Calculations on Ru2Co4PtGeSi4 (I4mm) with r2SCAN meta-GGA yield a magnetization M of 0.29 μ_B/atom.

Calculations on a (100)-oriented surface of monoclinic F5 Ni1 Y1 (C2/c, #15) (film 8.1 angstroms in thickness) with DFT (PBEsol) (remark: not the ground state) yield a magnetization M of 0.29 μ_B/atom.

Calculations on tetragonal La1 Ni1 O4 Sr1 (I4mm, #107) with optPBE-vdW yield a magnetization M of 0.04 μ_B/atom.

Calculations on cubic Al1 Fe1 Mn1 Nb1 (F-43m, #216) with DFT (PBEsol) yield a magnetization M of 0.24 μ_B/atom.

Calculations on a (10-10)-oriented surface of trigonal Co3 Ru1 (P-3m1, #164) (film 6.7 angstroms in thickness) with HSEsol yield a magnetization M of 1.54 μ_B/atom.

With PBEsol+SOC, we obtain for a (0001)-oriented surface of hexagonal Al3 Cr1 (P6_3/mmc, #194) (film 6.8 angstroms in thickness) a magnetization M of 0.44 μ_B/atom.

Calculations on monoclinic Fe3 Mn1 Ni6 (P2_1/m, #11) with DFT (PBEsol) yield a magnetization M of 1.48 μ_B/atom.

With HSEsol, we obtain for triclinic Cs4 Ir1 O1 S3 (P1, #1) (remark: not the ground state) a magnetization M of 0.33 μ_B/atom.